K(NH$_3$)$_2$S (C2/c, No. 15); r2SCAN+rVV10; mean Bader charge on potassium atoms 0.83 e; mean Bader charge on nitrogen atoms -1.17 e; mean Bader charge on hydrogen atoms 0.38 e; mean Bader charge on sulfur atoms -0.77 e
La2Pd3PtIn2 (P3m1); r2SCAN; mean Bader charge on lanthanum atoms 1.56 e; mean Bader charge on palladium atoms -0.84 e; mean Bader charge on platinum atoms -1.30 e; mean Bader charge on indium atoms 0.34 e
Ba$_3$Fe$_2$O$_5$Br$_2$ (I2$_1$3, No. 199); r2SCAN+U; mean Bader charge on barium atoms 1.58 e; mean Bader charge on iron atoms 1.75 e; mean Bader charge on oxygen atoms -1.34 e; mean Bader charge on bromine atoms -0.79 e
MgZrCu2 (P63/mmc); r2SCAN; mean Bader charge on magnesium atoms 1.52 e; mean Bader charge on zirconium atoms 1.37 e; mean Bader charge on copper atoms -1.44 e
NaLiY$_2$S$_4$ (Imma, No. 74); r2SCAN; mean Bader charge on sodium atoms 0.86 e; mean Bader charge on lithium atoms 0.92 e; mean Bader charge on yttrium atoms 2.03 e; mean Bader charge on sulfur atoms -1.46 e
TiNi$_4$Cu (F$\bar{4}$3m, No. 216); r2SCAN; mean Bader charge on titanium atoms 1.54 e; mean Bader charge on nickel atoms -0.37 e; mean Bader charge on copper atoms -0.06 e
VMnPd$_6$ (P4/mmm, No. 123); r2SCAN; mean Bader charge on vanadium atoms 1.30 e; mean Bader charge on manganese atoms 0.97 e; mean Bader charge on palladium atoms -0.38 e
BaInAl (Pnma); r2SCAN; mean Bader charge on barium atoms 1.13 e; mean Bader charge on indium atoms -0.97 e; mean Bader charge on aluminum atoms -0.16 e
HfTaIr$_2$ (P4/mmm, No. 123); r2SCAN; mean Bader charge on hafnium atoms 1.65 e; mean Bader charge on tantalum atoms 1.40 e; mean Bader charge on iridium atoms -1.53 e
LaY3Pd4 (Pm); r2SCAN; mean Bader charge on lanthanum atoms 1.36 e; mean Bader charge on yttrium atoms 1.64 e; mean Bader charge on palladium atoms -1.57 e
Bi2AlS4Cl (C2/m); r2SCAN+rVV10; mean Bader charge on bismuth atoms 1.42 e; mean Bader charge on aluminum atoms 2.34 e; mean Bader charge on sulfur atoms -1.12 e; mean Bader charge on chlorine atoms -0.70 e
MnVO4 (Pc); r2SCAN+U; mean Bader charge on manganese atoms 1.90 e; mean Bader charge on vanadium atoms 2.35 e; mean Bader charge on oxygen atoms -1.06 e
Cr$_2$Pt$_9$Ga (P4/mmm, No. 123); r2SCAN; mean Bader charge on chromium atoms 1.19 e; mean Bader charge on platinum atoms -0.38 e; mean Bader charge on gallium atoms 0.99 e
CaAgAlF$_6$ (P$\bar{3}$1c, No. 163); r2SCAN; mean Bader charge on silver atoms 0.78 e; mean Bader charge on calcium atoms 1.72 e; mean Bader charge on aluminum atoms 2.64 e; mean Bader charge on fluorine atoms -0.86 e
NiSnF$_6$ (C2/m, No. 12); r2SCAN+U; mean Bader charge on nickel atoms 1.56 e; mean Bader charge on tin atoms 2.88 e; mean Bader charge on fluorine atoms -0.74 e
La$_2$Pt$_3$AgZn$_4$ (P$\bar{4}$m2, No. 115); r2SCAN; mean Bader charge on lanthanum atoms 1.65 e; mean Bader charge on platinum atoms -1.31 e; mean Bader charge on silver atoms -0.29 e; mean Bader charge on zinc atoms 0.23 e
PbZrO$_3$ (Cm, No. 8); r2SCAN; mean Bader charge on lead atoms 1.37 e; mean Bader charge on zirconium atoms 2.66 e; mean Bader charge on oxygen atoms -1.34 e
Rh$_2$NiGa (P4/mmm, No. 123); r2SCAN; mean Bader charge on rhodium atoms -0.46 e; mean Bader charge on nickel atoms 0.26 e; mean Bader charge on gallium atoms 0.66 e
FrTaCl$_6$ (C2/c, No. 15); r2SCAN+rVV10; mean Bader charge on francium atoms 0.91 e; mean Bader charge on tantalum atoms 2.62 e; mean Bader charge on chlorine atoms -0.59 e
Sr$_6$YAl(BO$_3$)$_6$ (R$\bar{3}$, No. 148); r2SCAN; mean Bader charge on strontium atoms 1.65 e; mean Bader charge on yttrium atoms 2.29 e; mean Bader charge on aluminum atoms 2.61 e; mean Bader charge on boron atoms 2.39 e; mean Bader charge on oxygen atoms -1.62 e
Ba$_3$GeP$_4$ (Pnma, No. 62); r2SCAN+rVV10; mean Bader charge on barium atoms 1.32 e; mean Bader charge on germanium atoms 0.55 e; mean Bader charge on phosphorus atoms -1.13 e
(NH4)2HAsO4 (P21/c); r2SCAN+rVV10; mean Bader charge on nitrogen atoms -1.24 e; mean Bader charge on hydrogen atoms 0.53 e; mean Bader charge on arsenic atoms 2.80 e; mean Bader charge on oxygen atoms -1.26 e
Cs2PbZnO4 (I-4); r2SCAN; mean Bader charge on cesium atoms 0.84 e; mean Bader charge on lead atoms 1.86 e; mean Bader charge on zinc atoms 1.31 e; mean Bader charge on oxygen atoms -1.21 e
Nb2IrPd (P4/mmm); r2SCAN; mean Bader charge on niobium atoms 1.06 e; mean Bader charge on iridium atoms -1.21 e; mean Bader charge on palladium atoms -0.91 e
Mg$_5$Tl$_2$ (Ibam, No. 72); r2SCAN; mean Bader charge on magnesium atoms 1.35 e; mean Bader charge on thallium atoms -3.38 e
Ba$_2$Zn$_2$Bi$_2$O (P6$_3$/mmc, No. 194); r2SCAN+rVV10; mean Bader charge on barium atoms 1.36 e; mean Bader charge on zinc atoms 0.42 e; mean Bader charge on bismuth atoms -1.09 e; mean Bader charge on oxygen atoms -1.36 e
Ti$_6$CuZn$_5$ (Cmmm, No. 65); r2SCAN; mean Bader charge on titanium atoms 1.13 e; mean Bader charge on copper atoms -1.22 e; mean Bader charge on zinc atoms -1.11 e
Ba$_2$SrZn$_2$ (Cmmm, No. 65); r2SCAN; mean Bader charge on barium atoms 0.98 e; mean Bader charge on strontium atoms -0.04 e; mean Bader charge on zinc atoms -0.96 e
skutterudite LaRu$_4$P$_{12}$; r2SCAN; mean Bader charge on lanthanum atoms 1.71 e; mean Bader charge on ruthenium atoms 0.06 e; mean Bader charge on phosphorus atoms -0.16 e
rhombohedral AgSbTe$_2$; r2SCAN+rVV10; mean Bader charge on silver atoms 0.20 e; mean Bader charge on antimony atoms 0.58 e; mean Bader charge on tellurium atoms -0.39 e
alpha-Mg$_2$P$_2$O$_7$ (P2$_1$/c, No. 14); r2SCAN; mean Bader charge on magnesium atoms 1.79 e; mean Bader charge on phosphorus atoms 3.90 e; mean Bader charge on oxygen atoms -1.63 e
PdCu$_9$Au$_2$ (P4/mmm, No. 123); r2SCAN; mean Bader charge on palladium atoms -0.40 e; mean Bader charge on copper atoms 0.17 e; mean Bader charge on gold atoms -0.58 e